First-principles data

Cs2PbZn2Se4 [C2/m] / r2SCAN+rVV10 / mean energy of the filled zinc 3d states measured from the valence band edge -6.82 eV / occupation n_4p per Se atom 5.1 / mean energy of the filled selenium 4p states measured from the valence band edge -2.17 eV